DFT results

The etch step (*Ge)2GeF2 + H2O(g) → (*Ge)GeF2(OH) + *GeH (H2O breaking the Ge-Ge back bond; once the site has reacted with 1 HF) on Ge(111), with one H on each top Ge atom (1.25 nm² cell) was studied in r2SCAN+rVV10 (remark: not checked against measurements), where its adsorption energy ΔE_ads of the unreacted species (more negative = more strongly bound) equals -0.36 eV and its product energy relative to the separated reactants equals 0.17 eV.
The reaction O-GaEt2* + NH2 → O-GaEt(CH2CH2)* + NH3 (hydrogen abstraction by a radical; following O-H* + GaEt3 → O-GaEt2* + C2H6; the grafted Ga is bonded to one O and one OH of the surface) on OH-terminated α-cristobalite SiO2(101) with 4.9 OH nm⁻² as single silanols (1.63 nm² surface cell) was studied in rev-vdW-DF2//r2SCAN+rVV10 (remark: not checked against measurements; no other adsorption site was searched), where its binding energy of the reactant to the surface (negative if bound) equals -0.53 eV.
The etch step (*Si)2(*SiH)Si(NH2) + H2O(g) → (*Si)2Si(NH2)(OH) + *SiH2 (H2O breaking the Si-Si dimer bond) on Si(100)-(2×1), with one NH2 and one H on each dimer, and every NH2 on the same side of the row (1.18 nm² cell) was studied in RPBE//r2SCAN+rVV10 (remark: not checked against measurements), where its adsorption energy ΔE_ads of the unreacted species (more negative = more strongly bound) equals -0.22 eV and its product energy relative to the separated reactants equals -0.25 eV.